Compound & Symmetry & Case & Functional & Result \\
\hline
WSi2 & Pnma & +1.6% biaxial strain in the (001) plane, other dimensions held & r2SCAN & mean density of states in a window of roughly ±0.4 eV centred on EF 0.094 states/eV per atom; elastic strain energy 10.91 meV atom⁻¹; direction-averaged in-plane stress σip (positive for tension) 7.424 GPa \\
WAlO4 & Cm, No. 8 & - & PBEsol & mean density of states in a window of roughly ±0.4 eV centred on EF 0.195 states/eV per atom; energy relative to the ordered C2/m structure 131.8 meV atom⁻¹ \\